We ran r2SCAN+rVV10 on a surface Rh atom (bonded to 9 Rh, and to Mo of the adsorbate; 0.1 Å above the adsorbate-free surface's top heavy atom; one of 3 alike) beside the adsorbed product of the step MoO2Cl* → MoO2* + Cl* (earlier: MoO2Cl2 dissociates at its bond to Cl) on bare Rh(111) (coverage 1.01 per nm²) (remark: the product may have lower forms) and found that its shortest bond length Rh-Rh is 2.60 Å, its longest bond length Rh-Rh is 2.81 Å and its bond length Rh-Mo (to the adsorbate) is 2.42 Å.